First-principles data

crystal; space group; system; method; remark; defect formation energy [eV]
TiMn2S6; -; neutral Mn vacancy in a sheet, pure-element reservoirs, 27-atom supercell; GGA-PBEsol; -; 3.76
NbFe2; #227; neutral Nb vacancy, 24-atom supercell, Fe-rich conditions; HSE; doubtful: it includes the strain energy of another functional's geometry; 3.32
NbRu3Ge2; #123; neutral Ge-on-Nb antisite, pure-element reservoirs, 24-atom supercell; PET-OMAD-S (machine-learned potential); -; -0.02
ordered BaAg2Sn0.5Ge1.5; #115; neutral Ge vacancy (5-fold site), pure-element reservoirs, 30-atom supercell; r²SCAN; doubtful; 1.02